* Ag₂HgZrTe₄ (I4̄2m): N12 formation energy -0.22 eV per atom
* ordered Hf₀.₇₅Ti₀.₂₅TaGe (I4mm): r2SCAN+SOC formation energy -0.58 eV per atom
* Ga₅NAs₄ (R3m): r2SCAN meta-GGA formation energy -0.28 eV per atom
* LaPdIn₃ (I4mm): r2SCAN meta-GGA formation energy -0.68 eV per atom
* CsLi2RhCl6 (R-3): DFT-LDA (remark: doubtful: it includes the strain energy of another functional's geometry) formation energy -1.59 eV per atom
* Ag₂B (Immm): PET-MAD-S 1.6 (machine-learned potential) formation energy 0.84 eV per atom
* Hg₃PtSn₈ (Pm3̄m): DFT-LDA formation energy -0.04 eV per atom
* ordered Mg₀.₂Hg₀.₄Cd₀.₄S (Imm2): HSE06 hybrid DFT formation energy -0.73 eV per atom
* ordered CsBa₀.₅Sr₀.₅F₃ (Fm3̄m): r2SCAN meta-GGA formation energy -3.62 eV per atom
* Ir₃Ge (I4/mcm): vdW-DF-cx (remark: doubtful: it includes the strain energy of another functional's geometry) formation energy -0.07 eV per atom
* ordered Mg₀.₂Zn₀.₈S₀.₆Te₀.₄ (Imm2): r2SCAN meta-GGA formation energy -0.87 eV per atom
* AgSn2 (I4/mcm): DFT-LDA (remark: doubtful: it includes the strain energy of another functional's geometry) formation energy 0.01 eV per atom